| crystal | space group | case | method | remark | result |
|---|---|---|---|---|---|
| rhombohedral Te4O9 | #148 | V_O defect, site 18f at 0.02 0.17 0.26 | DD-RSH-CAM | - | transition level above valence band (+2/0) 2.17 eV; transition level below conduction band (+2/0) 2.28 eV |
| Mg2BrCl3 | R-3m | interstitial Mg | hybrid DFT (HSE06) | further charges may be stable | transition level above valence band (+2/+1) 4.90 eV; transition level below conduction band (+2/+1) 1.62 eV; transition level above valence band (+1/0) 5.52 eV; transition level below conduction band (+1/0) 1.00 eV |
| orthorhombic K2TeOF4 | #63 | (010) facet, top layer K, then TeF4, from the bulk band edges | hybrid DFT (HSE06) | - | ionization potential 6.54 eV |
| monoclinic Cu2ZnSiSe2S2 | #5 | V_Cu defect, in the growth that favours it most | r²SCAN with HSE06 band edges | - | formation energy with Fermi level in mid gap 0.04 eV |
| monoclinic BaPd(SO4)2 | #12 | electron trapped by its own lattice distortion | DFT (r2SCAN) | - | trapping energy 0.86 eV; level below conduction band 2.00 eV; distortion energy 1.14 eV; hopping barrier 0.29 eV |
| tetragonal Ag3CuIn4Te8 | #81 | (101) facet, top layer Ag, then Ag and 2 Te, from the bulk band edges | hybrid DFT (HSE06) | - | ionization potential 5.35 eV |
| tetragonal CuInSiS4 | #82 | - | r²SCAN with HSE06 band edges | - | p type limit above valence band 0.39 eV; n type limit below conduction band 0.71 eV |
| orthorhombic Sr2BN2F | #62 | F_N defect, site 4c at 0.32 0.25 0.73, in the growth that favours it most | r²SCAN with HSE06 band edges | further charges may be stable | formation energy with Fermi level in mid gap 1.71 eV |